Computed values

crystal & space group & theory & remark & result \\
\hline
CaZnO2 & R-3m & an optimally tuned hybrid (PBE-based, with a spin-orbit correction) & - & calculated difference between the minimum direct gap and the fundamental gap with the optimally tuned hybrid functional 0.62 eV \\
vacancy-ordered double perovskite Rb2TiCl6 & Fm-3m & an optimally tuned hybrid (PBE-based, with a spin-orbit correction) & - & calculated difference between the minimum direct gap and the fundamental gap with the optimally tuned hybrid functional 0.03 eV \\
BeGeP2 & I-42d & an optimally tuned hybrid (PBE-based, with a spin-orbit correction) & - & calculated difference between the minimum direct gap and the fundamental gap with the optimally tuned hybrid functional 0.33 eV \\
Al$_2$Si$_5$C$_5$N$_2$ & R3m, #160 & an optimally tuned hybrid (PBE-based) & - & calculated difference between the minimum direct gap and the fundamental gap with the optimally tuned hybrid functional 1.37 eV; tuned short-range exact-exchange mixing parameter 26.7 %; spread of the Wannier function used for tuning 1.89 Å² \\
LaCsS$_2$ & R-3m, #166 & an optimally tuned hybrid (PBE-based, with a spin-orbit correction) & - & calculated difference between the minimum direct gap and the fundamental gap with the optimally tuned hybrid functional 0.20 eV \\
Nd2NiPdO5 & P41 & an optimally tuned hybrid (PBE-based) & 4f levels left out & calculated difference between the minimum direct gap and the fundamental gap with the optimally tuned hybrid functional 0.03 eV; tuned short-range exact-exchange mixing parameter 13.0 %; spread of the Wannier function used for tuning 0.92 Å² \\
xenotime YPO4 & I41/amd & an optimally tuned hybrid (PBE-based, with a spin-orbit correction) & - & calculated difference between the minimum direct gap and the fundamental gap with the optimally tuned hybrid functional 0.17 eV \\
body-centered tetragonal BN & - & an optimally tuned hybrid (PBE-based) & - & calculated difference between the minimum direct gap and the fundamental gap with the optimally tuned hybrid functional 1.24 eV; tuned short-range exact-exchange mixing parameter 29.7 %; spread of the Wannier function used for tuning 1.17 Å² \\